Calculated properties

The complex formed by Se substituting for P and an In vacancy in InP (charge -1, spin 1/2, about Cs symmetry, nucleus: P with 4 In at 2.56 to 2.57 Å, 4.05 Å from the atom with the most spin) was studied in PBEsol on HSE06 geometries (remark: the isotropic part lacks core polarization; in a test radical the isotropic part was over 25% off the all-electron value), where its ³¹P Fermi contact hyperfine constant equals 26.6 MHz and its ³¹P anisotropic hyperfine coupling constant b (A∥ = a + 2b) equals 15.7 MHz.

Within DD-PBE0 on HSE06 geometries, Si on Ga's site next to a vacancy of P in zinc-blende GaP (space group F-43m) (charge -1, spin 1/2, about C1 symmetry, nucleus: P with 4 Ga at 2.35 to 2.39 Å, 2.39 Å from the atom with the most spin) (remark: a lower, rearranged state exists; the isotropic part lacks core polarization) is found to have a ³¹P Fermi contact hyperfine constant of 126 MHz and a ³¹P anisotropic hyperfine coupling constant b (A∥ = a + 2b) of 15.9 MHz.

Al on Si's site next to P on Si's site in ZrSiO4 (space group I41/amd) (charge +1, spin 1/2, about Cs symmetry, nucleus: P with 4 O at 1.54 Å, part of the defect, 5.24 Å from the atom with the most spin) was studied in HSE06 (remark: the isotropic part lacks core polarization), where its ³¹P Fermi contact hyperfine constant equals -0.05 MHz and its ³¹P anisotropic hyperfine coupling constant b (A∥ = a + 2b) equals 0.21 MHz.

The complex formed by Cl substituting for C and P substituting for C in 4H-SiC (space group P6_3mc, hexagonal) (4H polytype, charge -1, spin 1/2, on the hexagonal site of C and the quasi-cubic site of C, about C1 symmetry, nucleus: P with 4 Si at 2.10 to 2.15 Å, part of the defect, 4.85 Å from the atom with the most spin) was studied in DD-PBE0 on HSE06 geometries (remark: probably depends on the cell's size; the isotropic part lacks core polarization), where its ³¹P Fermi contact hyperfine constant equals -0.86 MHz and its ³¹P anisotropic hyperfine coupling constant b (A∥ = a + 2b) equals 0.12 MHz.